DFT results

Within DFT (PBE), a (100)-oriented Ag2As2BrP surface in Pmn2_1, orthorhombic (d_slab = 5.6 Å) (remark: doubtful: the cells may differ in a second way, such as a distortion that only some of them made, so their differences needn't come from the stated change) is found to have a surface energy σ of 0.12 J m⁻².
Within DFT (r2SCAN), a (111)-oriented IrSn2 surface in Fm-3m, cubic (d_slab = 7.3 Å) (remark: doubtful: it includes the strain energy of another functional's geometry) is found to have a surface energy σ of 0.76 J m⁻².
Within PET-OMAD-S+D3(BJ) (machine-learned potential), a (11-20)-oriented AlInN4Sc2 surface in P3m1, trigonal (d_slab = 8.7 Å) is found to have a surface energy σ of 1.89 J m⁻².
a (001)-oriented Bi2In2Ni3 surface in C2/m, monoclinic (d_slab = 5.1 Å) was studied in PET-OMat-S (machine-learned potential), where its surface energy σ equals 0.64 J m⁻².
Within MACE-MPA-0 (machine-learned potential), a (010)-oriented NbO8Ta2Ti surface in Imm2, orthorhombic (d_slab = 10.3 Å) is found to have a surface energy σ of 0.77 J m⁻².
a (11-20)-oriented CGeSi2 surface in R3m, rhombohedral (d_slab = 5.2 Å) was studied in DFT (r2SCAN) (remark: doubtful: it includes the strain energy of another functional's geometry), where its surface energy σ equals 0.86 J m⁻².
a (100)-oriented As2CaPd2 surface in I4/mmm, tetragonal (d_slab = 4.3 Å) was studied in DFT-LDA (remark: doubtful: it includes the strain energy of another functional's geometry), where its surface energy σ equals 0.91 J m⁻².
Within PET-OMAD-S (machine-learned potential), the (100) surface of Pd2GeSi in Pmn21 (3.5 Å film) is found to have a surface energy σ of 1.29 J m⁻².
a (010)-oriented HfN2TiZr2 surface in Amm2, orthorhombic (d_slab = 7.6 Å) was studied in DFT (PBEsol), where its surface energy σ equals 2.44 J m⁻².
a (110)-oriented CuPtZr2 surface in P4/mmm, tetragonal (d_slab = 4.7 Å) was studied in EAM (force field), where its surface energy σ equals 1.86 J m⁻².
a (110)-oriented B1 MgO surface (d_slab = 13.4 Å) was studied in revPBE (remark: doubtful: it includes the strain energy of another functional's geometry), where its surface energy σ equals 2.00 J m⁻². Experimentally, MgO (Fm-3m) has a mean surface energy of 1 J/m² (298 K, in vacuum or inert gas).
a (11-20)-oriented Pb3S2Se surface in P-3m1, trigonal (d_slab = 4.2 Å) was studied in BLYP (remark: doubtful: it includes the strain energy of another functional's geometry), where its surface energy σ equals 0.02 J m⁻².
Within DFT (PBE), a (11-20)-oriented AgNi surface in P-6m2, hexagonal (d_slab = 6.8 Å) is found to have a surface energy σ of 1.03 J m⁻².
The (001) face of argutite (GeO2) (d_slab = 4.3 Å) was studied in DFT (PBEsol), where its surface energy σ equals 2.39 J m⁻².
a (111)-oriented Ni surface in Fm-3m, cubic (d_slab = 4.0 Å) was studied in CHGNet 0.3.0 (machine-learned potential), where its surface energy σ equals 1.83 J m⁻². In experiments on Ni (Fm-3m), the mean surface energy is 2.28 J/m² (crystal-vapor).
The (110) surface of Zr3Si in P42/n (7.7 Å film) was studied in r2SCAN+D3(BJ), where its surface energy σ equals 2.13 J m⁻².
The (110) surface of ZrSnS4 in Imma (10.3 Å film) was studied in DFT (PBEsol), where its surface energy σ equals 0.38 J m⁻².
Within optB86b-vdW, a (111)-oriented L12 AuCu3 surface (d_slab = 4.3 Å) (remark: doubtful: it includes the strain energy of another functional's geometry) is found to have a surface energy σ of 1.41 J m⁻².
a (0001)-oriented K3P surface in P6_3/mmc, hexagonal (d_slab = 5.1 Å) was studied in DFT (PBE), where its surface energy σ equals 0.21 J m⁻².
Within DFT (PBEsol), the (11-20) surface of PbSi2Ge3 in P3m1 (4.1 Å film) (remark: doubtful: it includes the strain energy of another functional's geometry) is found to have a surface energy σ of 0.76 J m⁻².
a (100)-oriented ordered Zr0.5Ti0.5Si surface in Pmn2_1, orthorhombic (d_slab = 5.6 Å) was studied in PET-OMat-S (machine-learned potential), where its surface energy σ equals 1.78 J m⁻².
Within MACE-MPA-0 (machine-learned potential), the (11-20) surface of SnCd2Se2Te in P-3m1 (8.3 Å film) is found to have a surface energy σ of 0.16 J m⁻².
Within PBEsol+D3, a (100)-oriented As2Ga3P surface in I-4m2, tetragonal (d_slab = 5.9 Å) is found to have a surface energy σ of 0.96 J m⁻².
a (110)-oriented ordered Mg0.5Zn0.5O surface in P4/mmm, tetragonal (d_slab = 4.3 Å) was studied in DFT (PBE), where its surface energy σ equals 0.71 J m⁻².
The (010) surface of Ta3WMo2 in Amm2 (4.8 Å film) was studied in EAM (force field), where its surface energy σ equals 2.52 J m⁻².
Within DFT (PBE), a (11-20)-oriented InP3Sb2 surface in P-6m2, hexagonal (d_slab = 9.3 Å) is found to have a surface energy σ of 0.15 J m⁻².
a (11-20)-oriented Al2InN4Sc surface in R-3m, rhombohedral (d_slab = 4.6 Å) was studied in rev-vdW-DF2 (remark: doubtful: it includes the strain energy of another functional's geometry), where its surface energy σ equals 2.58 J m⁻².
Within MEAM (force field), a (10-10)-oriented Al3Pt2 surface in P-3m1, trigonal (d_slab = 10.9 Å) is found to have a surface energy σ of 1.55 J m⁻².
The (100) surface of La2Ni2In in P4/mbm (3.8 Å film) was studied in vdW-DF (remark: doubtful: it includes the strain energy of another functional's geometry), where its surface energy σ equals 1.10 J m⁻².
Within EAM (force field), a (110)-oriented Co surface in Fm-3m, cubic (d_slab = 4.9 Å) is found to have a surface energy σ of 2.28 J m⁻². Measurements on Co (Fm-3m) find a mean surface energy of 2.282 J/m² (high temperature, near melting point).
a (0001)-oriented GaInO3 surface in R-3, rhombohedral (d_slab = 9.4 Å) was studied in MACE-MPA-0+D3(BJ) (machine-learned potential), where its surface energy σ equals 1.51 J m⁻².
Within DFT (PBEsol), a (100)-oriented ordered ZnSe0.5Te0.5 surface in Pmn2_1, orthorhombic (d_slab = 8.3 Å) is found to have a surface energy σ of 0.29 J m⁻².